{"compound": "Cd2SiO4", "space_group": "Fddd", "method": "DFT (r2SCAN)", "4d-projected electron count per Cd site in the occupied bands": 9.9, "VBM-referenced center of mass of the occupied Cd 4d partial DOS [eV]": -6.36, "3p-projected electron count per Si site in the occupied bands": 0.9, "VBM-referenced center of mass of the occupied Si 3p partial DOS [eV]": -3.85, "2p-projected electron count per O site in the occupied bands": 5.2, "VBM-referenced center of mass of the occupied O 2p partial DOS [eV]": -2.50}
{"compound": "C19H17NaO19Zn3", "space_group": "No. 1", "method": "r2SCAN+rVV10", "3d-projected electron count per Zn site in the occupied bands": 10, "VBM-referenced center of mass of the occupied Zn 3d partial DOS [eV]": -3.96, "1s-projected electron count per H site in the occupied bands": 0.5, "VBM-referenced center of mass of the occupied H 1s partial DOS [eV]": -6.01, "2p-projected electron count per C site in the occupied bands": 2.5, "VBM-referenced center of mass of the occupied C 2p partial DOS [eV]": -4.68}
{"compound": "L21 AlZrCu2", "method": "DFT (r2SCAN)", "3d-projected electron count per Cu site in the occupied bands": 9.7, "copper 3d band centre (filled states only, Fermi level at zero) [eV]": -3.89, "4d-projected electron count per Zr site in the occupied bands": 3.4, "zirconium 4d band centre (filled states only, Fermi level at zero) [eV]": -2.94, "3p-projected electron count per Al site in the occupied bands": 2.7, "aluminum 3p band centre (filled states only, Fermi level at zero) [eV]": -3.43}
{"compound": "In2LaSr3", "space_group": "No. 26", "method": "DFT (r2SCAN)", "5p-projected electron count per In site in the occupied bands": 3.2, "indium 5p band centre (filled states only, Fermi level at zero) [eV]": -0.85}
{"compound": "Ni2Sb3Te", "space_group": "No. 6", "method": "DFT (r2SCAN)", "5s-projected electron count per Te site in the occupied bands": 1.9, "tellurium 5s band centre (filled states only, Fermi level at zero) [eV]": -12.13, "5p-projected electron count per Te site in the occupied bands": 4.2, "tellurium 5p band centre (filled states only, Fermi level at zero) [eV]": -3.98}
{"compound": "C3H6Cl4N3O2P3", "space_group": "No. 36", "method": "r2SCAN+rVV10", "2p-projected electron count per C site in the occupied bands": 2.9, "VBM-referenced center of mass of the occupied C 2p partial DOS [eV]": -4.39, "1s-projected electron count per H site in the occupied bands": 0.7, "VBM-referenced center of mass of the occupied H 1s partial DOS [eV]": -4.55, "3p-projected electron count per P site in the occupied bands": 1.5, "VBM-referenced center of mass of the occupied P 3p partial DOS [eV]": -5.77}
{"compound": "C12H12Cl2CoN2", "space_group": "No. 2", "method": "r2SCAN+rVV10", "2p-projected electron count per N site in the occupied bands": 3.6, "VBM-referenced center of mass of the occupied N 2p partial DOS [eV]": -5.56, "1s-projected electron count per H site in the occupied bands": 0.7, "VBM-referenced center of mass of the occupied H 1s partial DOS [eV]": -6.29, "3d-projected electron count per Co site in the occupied bands": 7.3, "VBM-referenced center of mass of the occupied Co 3d partial DOS [eV]": -2.00}
{"compound": "GaPdAu2", "space_group": "No. 123", "method": "DFT (r2SCAN)", "5d-projected electron count per Au site in the occupied bands": 9.7, "gold 5d band centre (filled states only, Fermi level at zero) [eV]": -5.04, "4d-projected electron count per Pd site in the occupied bands": 9.4, "palladium 4d band centre (filled states only, Fermi level at zero) [eV]": -3.10, "4s-projected electron count per Ga site in the occupied bands": 1.4, "gallium 4s band centre (filled states only, Fermi level at zero) [eV]": -6.85}
{"compound": "SrLa2SbN", "space_group": "P4/mmm", "method": "r2SCAN+rVV10", "5d-projected electron count per La site in the occupied bands": 2.1, "lanthanum 5d band centre (filled states only, Fermi level at zero) [eV]": -2.32, "4f-projected electron count per La site in the occupied bands": 0.2, "lanthanum 4f band centre (filled states only, Fermi level at zero) [eV]": -2.21, "5s-projected electron count per Sb site in the occupied bands": 1.6, "antimony 5s band centre (filled states only, Fermi level at zero) [eV]": -9.75}
{"compound": "potassium trihydrogen selenite (KH3Se2O6)", "space_group": "No. 60", "method": "r2SCAN+rVV10", "3p-projected electron count per K site in the occupied bands": 6.0, "VBM-referenced center of mass of the occupied K 3p partial DOS [eV]": -10.71, "1s-projected electron count per H site in the occupied bands": 0.4, "VBM-referenced center of mass of the occupied H 1s partial DOS [eV]": -6.65, "4p-projected electron count per Se site in the occupied bands": 2.2, "VBM-referenced center of mass of the occupied Se 4p partial DOS [eV]": -4.46}
{"compound": "C3H9N3O3", "space_group": "No. 2", "method": "r2SCAN+rVV10", "2p-projected electron count per C site in the occupied bands": 2.8, "VBM-referenced center of mass of the occupied C 2p partial DOS [eV]": -4.31, "1s-projected electron count per H site in the occupied bands": 0.6, "VBM-referenced center of mass of the occupied H 1s partial DOS [eV]": -5.63, "2p-projected electron count per O site in the occupied bands": 4.5, "VBM-referenced center of mass of the occupied O 2p partial DOS [eV]": -2.84}
{"compound": "rubidium hydrogen sulfate (RbHSO4)", "space_group": "No. 14", "method": "DFT (r2SCAN)", "4p-projected electron count per Rb site in the occupied bands": 6.0, "VBM-referenced center of mass of the occupied Rb 4p partial DOS [eV]": -7.96, "1s-projected electron count per H site in the occupied bands": 0.4, "VBM-referenced center of mass of the occupied H 1s partial DOS [eV]": -8.40, "3p-projected electron count per S site in the occupied bands": 1.3, "VBM-referenced center of mass of the occupied S 3p partial DOS [eV]": -5.93}
{"compound": "SnSb2Te4", "space_group": "No. 63", "method": "r2SCAN+rVV10", "5s-projected electron count per Sn site in the occupied bands": 1.9, "tin 5s band centre (filled states only, Fermi level at zero) [eV]": -6.30, "5p-projected electron count per Sn site in the occupied bands": 1.9, "5s-projected electron count per Sb site in the occupied bands": 1.9, "antimony 5s band centre (filled states only, Fermi level at zero) [eV]": -9.00, "5p-projected electron count per Sb site in the occupied bands": 2.7}
{"compound": "PaGaI6", "space_group": "No. 12", "method": "r2SCAN+rVV10", "4s-projected electron count per Ga site in the occupied bands": 1.9, "VBM-referenced center of mass of the occupied Ga 4s partial DOS [eV]": -3.50, "4p-projected electron count per Ga site in the occupied bands": 1.2, "6d-projected electron count per Pa site in the occupied bands": 2.8, "5f-projected electron count per Pa site in the occupied bands": 1.7, "VBM-referenced center of mass of the occupied Pa 5f partial DOS [eV]": -1.49}
{"compound": "CsLaMnS3", "space_group": "Cmcm", "method": "r2SCAN+rVV10", "5p-projected electron count per Cs site in the occupied bands": 6.0, "VBM-referenced center of mass of the occupied Cs 5p partial DOS [eV]": -7.89, "5d-projected electron count per La site in the occupied bands": 1.8, "4f-projected electron count per La site in the occupied bands": 0.2, "VBM-referenced center of mass of the occupied La 4f partial DOS [eV]": -1.30, "3d-projected electron count per Mn site in the occupied bands": 5.4}
{"compound": "Sc4Bi2AsSe", "space_group": "P2/m", "method": "DFT (r2SCAN)", "4s-projected electron count per As site in the occupied bands": 1.6, "arsenic 4s band centre (filled states only, Fermi level at zero) [eV]": -11.45, "4p-projected electron count per As site in the occupied bands": 4.1, "arsenic 4p band centre (filled states only, Fermi level at zero) [eV]": -3.38, "4p-projected electron count per Se site in the occupied bands": 4.8, "selenium 4p band centre (filled states only, Fermi level at zero) [eV]": -4.97}
{"compound": "Cu2LiRb3F9", "space_group": "No. 164", "method": "DFT (r2SCAN)", "4p-projected electron count per Rb site in the occupied bands": 6.0, "VBM-referenced center of mass of the occupied Rb 4p partial DOS [eV]": -8.02, "3d-projected electron count per Cu site in the occupied bands": 8.9, "VBM-referenced center of mass of the occupied Cu 3d partial DOS [eV]": -3.28, "2p-projected electron count per F site in the occupied bands": 5.7, "VBM-referenced center of mass of the occupied F 2p partial DOS [eV]": -3.06}
{"compound": "Sc2MoMn3", "space_group": "C2/m", "method": "DFT (r2SCAN)", "3d-projected electron count per Sc site in the occupied bands": 1.9, "scandium 3d band centre (filled states only, Fermi level at zero) [eV]": -1.46, "4d-projected electron count per Mo site in the occupied bands": 5.7, "molybdenum 4d band centre (filled states only, Fermi level at zero) [eV]": -1.95, "3d-projected electron count per Mn site in the occupied bands": 5.6, "manganese 3d band centre (filled states only, Fermi level at zero) [eV]": -2.78}
{"compound": "AlY5Se4", "space_group": "No. 87", "method": "DFT (r2SCAN)", "4d-projected electron count per Y site in the occupied bands": 2.1, "3p-projected electron count per Al site in the occupied bands": 2.5, "aluminum 3p band centre (filled states only, Fermi level at zero) [eV]": -1.31, "4p-projected electron count per Se site in the occupied bands": 4.6, "selenium 4p band centre (filled states only, Fermi level at zero) [eV]": -4.89}
{"compound": "GaInPt", "space_group": "No. 189", "method": "DFT (r2SCAN)", "4s-projected electron count per Ga site in the occupied bands": 1.2, "gallium 4s band centre (filled states only, Fermi level at zero) [eV]": -6.58, "4p-projected electron count per Ga site in the occupied bands": 2.0, "gallium 4p band centre (filled states only, Fermi level at zero) [eV]": -4.32}
{"compound": "BaGa2Si2", "space_group": "Cmcm", "method": "DFT (r2SCAN)", "5p-projected electron count per Ba site in the occupied bands": 5.9, "barium 5p band centre (filled states only, Fermi level at zero) [eV]": -14.24, "4s-projected electron count per Ga site in the occupied bands": 1.1, "gallium 4s band centre (filled states only, Fermi level at zero) [eV]": -7.04, "4p-projected electron count per Ga site in the occupied bands": 2.3, "gallium 4p band centre (filled states only, Fermi level at zero) [eV]": -3.66}
{"compound": "MgRhPt2", "space_group": "Cmmm", "method": "DFT (r2SCAN)", "4d-projected electron count per Rh site in the occupied bands": 8.3, "rhodium 4d band centre (filled states only, Fermi level at zero) [eV]": -2.59, "5d-projected electron count per Pt site in the occupied bands": 9.1, "platinum 5d band centre (filled states only, Fermi level at zero) [eV]": -3.55}
{"compound": "Pt5Ir4Rh4", "space_group": "No. 87", "method": "DFT (r2SCAN)", "4d-projected electron count per Rh site in the occupied bands": 8.2, "rhodium 4d band centre (filled states only, Fermi level at zero) [eV]": -3.03, "5d-projected electron count per Ir site in the occupied bands": 7.8, "iridium 5d band centre (filled states only, Fermi level at zero) [eV]": -3.83, "5d-projected electron count per Pt site in the occupied bands": 8.9, "platinum 5d band centre (filled states only, Fermi level at zero) [eV]": -3.88}
{"compound": "Ta2Fe2LaSr3O12", "space_group": "No. 1", "method": "r2SCAN+U", "5d-projected electron count per Ta site in the occupied bands": 2.4, "VBM-referenced center of mass of the occupied Ta 5d partial DOS [eV]": -5.57, "2p-projected electron count per O site in the occupied bands": 5.1, "VBM-referenced center of mass of the occupied O 2p partial DOS [eV]": -4.14}
{"compound": "C14H17ClO3S", "space_group": "No. 4", "method": "r2SCAN+rVV10", "2p-projected electron count per C site in the occupied bands": 2.8, "VBM-referenced center of mass of the occupied C 2p partial DOS [eV]": -4.84, "1s-projected electron count per H site in the occupied bands": 0.7, "VBM-referenced center of mass of the occupied H 1s partial DOS [eV]": -5.38, "2p-projected electron count per O site in the occupied bands": 4.6, "VBM-referenced center of mass of the occupied O 2p partial DOS [eV]": -3.98}
{"compound": "BiAgO2", "space_group": "No. 12", "method": "DFT (r2SCAN)", "4d-projected electron count per Ag site in the occupied bands": 9.7, "VBM-referenced center of mass of the occupied Ag 4d partial DOS [eV]": -2.64, "6s-projected electron count per Bi site in the occupied bands": 1.7, "VBM-referenced center of mass of the occupied Bi 6s partial DOS [eV]": -8.45, "6p-projected electron count per Bi site in the occupied bands": 1.4, "VBM-referenced center of mass of the occupied Bi 6p partial DOS [eV]": -3.70}
{"compound": "TiSbP3O12", "space_group": "No. 161", "method": "DFT (r2SCAN)", "3d-projected electron count per Ti site in the occupied bands": 1.9, "VBM-referenced center of mass of the occupied Ti 3d partial DOS [eV]": -3.94, "5s-projected electron count per Sb site in the occupied bands": 0.6, "VBM-referenced center of mass of the occupied Sb 5s partial DOS [eV]": -10.64, "5p-projected electron count per Sb site in the occupied bands": 1.1, "VBM-referenced center of mass of the occupied Sb 5p partial DOS [eV]": -7.18}
{"compound": "Fe3Si", "space_group": "Immm", "method": "DFT (r2SCAN)", "3d-projected electron count per Fe site in the occupied bands": 6.8, "iron 3d band centre (filled states only, Fermi level at zero) [eV]": -2.75, "3p-projected electron count per Si site in the occupied bands": 3.2, "silicon 3p band centre (filled states only, Fermi level at zero) [eV]": -4.80}
{"compound": "Sr4In5Sn6", "space_group": "Cmc21", "method": "DFT (r2SCAN)", "5s-projected electron count per In site in the occupied bands": 1.2, "indium 5s band centre (filled states only, Fermi level at zero) [eV]": -5.60, "5p-projected electron count per In site in the occupied bands": 2.0, "indium 5p band centre (filled states only, Fermi level at zero) [eV]": -3.47, "5s-projected electron count per Sn site in the occupied bands": 1.5, "tin 5s band centre (filled states only, Fermi level at zero) [eV]": -7.26}
{"compound": "NbNiRuZn", "space_group": "F-43m", "method": "DFT (r2SCAN)", "4d-projected electron count per Nb site in the occupied bands": 4.3, "niobium 4d band centre (filled states only, Fermi level at zero) [eV]": -3.18, "3d-projected electron count per Ni site in the occupied bands": 8.8, "nickel 3d band centre (filled states only, Fermi level at zero) [eV]": -2.58, "4d-projected electron count per Ru site in the occupied bands": 7.5, "ruthenium 4d band centre (filled states only, Fermi level at zero) [eV]": -2.76}
{"compound": "W2CrO6", "space_group": "No. 143", "method": "r2SCAN+U", "3d-projected electron count per Cr site in the occupied bands": 4.1, "VBM-referenced center of mass of the occupied Cr 3d partial DOS [eV]": -3.44, "5d-projected electron count per W site in the occupied bands": 3.4, "VBM-referenced center of mass of the occupied W 5d partial DOS [eV]": -4.86, "2p-projected electron count per O site in the occupied bands": 4.9, "VBM-referenced center of mass of the occupied O 2p partial DOS [eV]": -5.11}
{"compound": "Pt4PdMnAs", "space_group": "No. 123", "method": "DFT (r2SCAN)", "3d-projected electron count per Mn site in the occupied bands": 5.4, "manganese 3d band centre (filled states only, Fermi level at zero) [eV]": -2.83, "4d-projected electron count per Pd site in the occupied bands": 9.3, "palladium 4d band centre (filled states only, Fermi level at zero) [eV]": -2.85, "5d-projected electron count per Pt site in the occupied bands": 9.0, "platinum 5d band centre (filled states only, Fermi level at zero) [eV]": -3.29}